{"compound": "gallium nitride", "system": "Be_Ga–Fe_Ga center, charge -1, spin 5/2, about C1 symmetry", "method": "PBEsol on HSE06 geometries", "net spin on all the Be atoms [electrons]": 0.02, "net spin on all the Fe atoms [electrons]": 3.83, "net spin on all the Ga atoms [electrons]": 0.17, "net spin on all the N atoms [electrons]": 0.98}
{"compound": "3C-silicon carbide", "space_group": "#216", "system": "Be_Si, 3C polytype, charge -1, spin 1/2, about C3v symmetry", "method": "HSE06", "net spin on all the Be atoms [electrons]": 0.05, "net spin on all the C atoms [electrons]": 0.90, "net spin on all the Si atoms [electrons]": 0.04}
{"compound": "silicon", "system": "Be_Si, charge -1, spin 1/2, about Cs symmetry", "method": "HSE06", "remark": "probably depends on the cell's size", "net spin on all the Be atoms [electrons]": 0.12, "net spin on all the Si atoms [electrons]": 0.88}